## Hf4NiGe4 [C2/m], (110) surface, 3.5 Å film
GGA-PBEsol results
work function: 4.54 eV

## Ni$_{3}$Cu$_{2}$Ga(100) [Cmmm, No. 65], film thickness 3.7 Å
GGA-PBEsol results
work function: 4.91 eV

## TiPd$_{2}$(001) [I4/mmm, No. 139], film thickness 17.2 Å
DFT-LDA results
work function: 5.02 eV

## MgSc$_{5}$Ir$_{4}$(110) [P4/mmm, No. 123], film thickness 4.4 Å
HISS results
work function: 3.66 eV

## Zr2ZnAl [Amm2], (010) surface, 8.4 Å film
DFT-LDA results
work function: 3.59 eV

## LaSb, thin (110)-oriented layer, thickness ≈ 15 Å
HSE results
remark: doubtful
work function: 3.52 eV

## Sc$_{2}$NiAg(110) [P4/mmm, No. 123], film thickness 6.7 Å
DFT-LDA results
work function: 3.64 eV

## BaCrS$_{2}$(100) [P4/nmm, No. 129], film thickness 11.4 Å
r2SCAN+rVV10 results
work function: 3.41 eV

## ZrNiCuAl(11$\bar{2}$0) [P$\bar{6}$m2, No. 187], film thickness 6.2 Å
GGA-PBEsol results
work function: 4.46 eV

## SrScSb [P4/nmm], (100) surface, 6.8 Å film
r²SCAN results
work function: 3.25 eV

## Zr$_{6}$PdSe$_{2}$, thin (10$\bar{1}$0)-oriented layer, around 13 Å in thickness, indices relative to the ordered structure's axes
HSE results
work function: 3.67 eV

## V$_{2}$NbTa$_{2}$C$_{5}$(110) [I4/mmm, No. 139], film thickness 6.5 Å
r²SCAN results
work function: 3.66 eV

## SrRh$_{2}$(10$\bar{1}$0) [P6$_{3}$/mmc, No. 194], film thickness 4.7 Å
GGA-PBEsol results
work function: 2.60 eV

## TiNbAl [P63/mmc], (11-20) surface, 9.2 Å film
r2SCAN+rVV10 results
work function: 4.62 eV

## HfTaNb$_{2}$S$_{8}$ [C2/m, No. 12], ultrathin sheet, 2 monolayers
DFT-LDA results
work function: 5.74 eV

## MgZr$_{2}$N$_{3}$(001) [Pnma, No. 62], film thickness 14.3 Å
GGA-PBEsol results
work function: 2.69 eV

## IrCuO$_{4}$(110) [I4$_{1}$md, No. 109], film thickness 4.4 Å
GGA-PBEsol results
work function: 6.94 eV

## CuZn$_{3}$Ga(100) [Cmcm, No. 63], film thickness 6.4 Å
DFT-LDA results
work function: 4.76 eV

## Ta$_{5}$Ru$_{6}$Cu(001) [Immm, No. 71], film thickness 13.1 Å
vdW-DF2 results
work function: 5.03 eV

## YbPtSb(110) [F$\bar{4}$3m, No. 216], film thickness 11.5 Å
r2SCAN+SOC results
work function: 3.66 eV

## CaCuBi(10$\bar{1}$0) [P6$_{3}$mc, No. 186], film thickness 8.0 Å
GGA-PBEsol results
work function: 4.04 eV

## δ-Pd$_{2}$Al$_{3}$(11$\bar{2}$0) [P$\bar{3}$m1, No. 164], film thickness 4.2 Å
r2SCAN+D3(BJ) results
work function: 4.72 eV

## TiVRuSn(110) [F$\bar{4}$3m, No. 216], film thickness 11.1 Å
HSE results
work function: 4.31 eV

## MgNbPt$_{2}$(110) [P4/mmm, No. 123], film thickness 4.0 Å
GGA-PBEsol results
work function: 4.36 eV

## BaGa2Al4, (110) film, about 9 Å thick (on the ordered crystal's own axes), with Si for the outermost Ga
GGA-PBEsol results
work function: 3.94 eV

## PdAuSn$_{6}$Sb$_{2}$, thin (100)-oriented layer, ≈12-Å-thick layer with the outermost Sn substituted by Pb, indices in the ordered crystal's lattice basis
HSE results
work function: 3.73 eV

## NiCuAl$_{2}$(110) [P4/mmm, No. 123], film thickness 4.1 Å
GGA-PBEsol results
work function: 4.79 eV

## Sr$_{4}$ZnIn$_{3}$(110) [P4/mmm, No. 123], film thickness 11.1 Å
r²SCAN results
work function: 2.78 eV

## Be$_{2}$H$_{3}$BO$_{5}$ [P1, No. 1], ultrathin sheet, 2 monolayers
rVV10 results
remark: doubtful
work function: 2.59 eV

## Mg$_{3}$Y$_{3}$Rh$_{2}$Zn(10$\bar{1}$0) [P$\bar{6}$2m, No. 189], film thickness 12.8 Å
SOGGA results
work function: 3.07 eV

## Ti$_{2}$CrCo(110) [P4/mmm, No. 123], film thickness 4.2 Å
HSE results
work function: 4.00 eV

## UNi2Sn [Fm-3m], (110) surface, 6.8 Å film
DFT-LDA results
work function: 3.59 eV